First-principles data

We ran PBEsol+U on As substituting for S (site 7 of 7) in MgZn6S7 (space group R3m) (1 in 21) and found that its total spin moment per cell is 1 Bohr magnetons and its largest atomic spin magnetic moment is 0.308 Bohr magnetons.

When Ge substituting for Al in BaSr2AlO4F (space group I4/mcm) (1 in 4) is calculated with MS0, the total spin moment per cell is 1 Bohr magnetons and the largest atomic spin magnetic moment is 0.211 Bohr magnetons.

When Hf at the K position in NbKO3 (space group Pm, monoclinic) (1 in 6) is calculated with LDA (remark: doubtful), the total spin moment per cell is 0.223 Bohr magnetons and the largest atomic spin magnetic moment is 0.038 Bohr magnetons.

We ran HSE06 on a neutral missing Fe atom (8-fold site) in AlCoFe (space group P3m1, trigonal) (36-atom cell) (remark: doubtful) and found that its total spin moment per cell is 46.03 Bohr magnetons.

When a neutral La vacancy in RbK2LaBr6 (space group R3) (40-atom cell) is calculated with AM05, the total spin moment per cell is 2.998 Bohr magnetons and the largest atomic spin magnetic moment is 0.355 Bohr magnetons.

When a neutral missing Cl atom (8-fold site) in α-Gd2NCl3 (24-atom cell) is calculated with r2SCAN (remark: doubtful), the total spin moment per cell is 57 Bohr magnetons.

We ran LDA+U on a neutral missing O atom (next to 1 Co and 1 V) in melilite-type V2CoK2O7 (24-atom cell) and found that its total spin moment per cell is 6 Bohr magnetons and its largest atomic spin magnetic moment is 2.635 Bohr magnetons.

When Fe substituting for Mo in Hf2MoO6 (space group P-1) (1 in 4) is calculated with r2SCAN, the total spin moment per cell is 8.012 Bohr magnetons and the largest atomic spin magnetic moment is 3.714 Bohr magnetons.

We ran r²SCAN+rVV10 on a neutral missing Cr atom in CrGe2F6 (space group P-1, triclinic) (36-atom cell) and found that its total spin moment per cell is 10 Bohr magnetons and its largest atomic spin magnetic moment is 3.262 Bohr magnetons.

We ran r²SCAN+D3(BJ) on S at the F position (site 1 of 2) in MoMgF6 (space group C2/m, monoclinic) (1 in 24) and found that its total spin moment per cell is 7 Bohr magnetons and its largest atomic spin magnetic moment is 1.278 Bohr magnetons.

When the neutral N self-interstitial in In4NAs3 (space group P-4m2, tetragonal) (32-atom cell) is calculated with r²SCAN+rVV10, the total spin moment per cell is 0.926 Bohr magnetons and the largest atomic spin magnetic moment is 0.208 Bohr magnetons.

When As substituting for Se (site 3 of 3) in K2TeSe3 (space group P21/c) (1 in 12) is calculated with rVV10 (remark: doubtful: the moment doesn't fit the electron count, so bands are partly filled on this k-mesh), the total spin moment per cell is 0.502 Bohr magnetons and the largest atomic spin magnetic moment is 0.122 Bohr magnetons.

When Cd at the Ti position in rhombohedral TiBaO3 (space group R3m, rhombohedral) (1 in 7) is calculated with SCAN, the total spin moment per cell is 2 Bohr magnetons and the largest atomic spin magnetic moment is 0.137 Bohr magnetons.

When Ni at the Ta position (site 1 of 2) in beta-TaBiO4 (1 in 4) is calculated with r²SCAN+rVV10, the total spin moment per cell is 1 Bohr magnetons and the largest atomic spin magnetic moment is 0.260 Bohr magnetons.

We ran PBEsol on Ru at the Ta position in TaNa3S4 (space group I-42m, tetragonal) (1 in 5) and found that its total spin moment per cell is 1 Bohr magnetons and its largest atomic spin magnetic moment is 0.461 Bohr magnetons.

We ran r²SCAN+D3(BJ)-ATM on Al at the Zn position in ZnRb2AsH (space group P2_1/m, monoclinic) (1 in 6) and found that its total spin moment per cell is 1 Bohr magnetons and its largest atomic spin magnetic moment is 0.049 Bohr magnetons.